Computed values

Q: What does r²SCAN give for an In atom (bonded to 5 O and 1 H; to 6 O without the defect; 2.20 Å from the defect) at an O vacancy holding two H (charge +2; as one H on metal and a hydroxyl; the missing O was bonded to 1 In and 2 Ga; nearest metals Ga at 1.7 Å, Ga at 2.2 Å, In at 2.4 Å, In at 3.2 Å and Ga at 3.4 Å) in amorphous In-Ga-O with In:Ga = 3:1 (remark: such values missed their lab check, which had only other elements; a learned potential made the glass; includes a lasting rearrangement of the glass)?
A: The quadrupole coupling C_Q of ¹¹⁵In is 251 MHz and the field-gradient asymmetry η is 0.72.